DFT (PBEsol) run on orthorhombic AgMnTe2Tl in F222, no. 22 finished: mean atomic volume = 26.7 Å³ per atom
PET-MAD-S 1.6 (machine-learned potential) run on cubic AgCl6Fr2 in Fm-3m, no. 225, 1.5 GPa finished: mean atomic volume = 28.7 Å³ per atom